Calculated properties

Q: What does HSE06 give for technetium substituting for germanium in rutile germanium oxide (charge +1, spin 1, about C2h symmetry, nucleus: O with 1 Tc at 1.91 Å and 2 Ge at 1.91 Å, 1.91 Å from the atom with the most spin, mean of 2 alike) (remark: the ground state is unsure)?
A: The site-projected net spin of p character (PAW sphere) is -0.016 electrons.

Task: estimate the HSE06 result for V_O with 2 H added near the interface of Al2O3 on Ga-terminated GaAs(001) (0.1 Å into the amorphous Al2O3 from interface 1, the upper cation-terminated (001) face of GaAs against Al2O3) (remark: one site in one model).
Answer: total spin moment in charge state 0 0.00 μB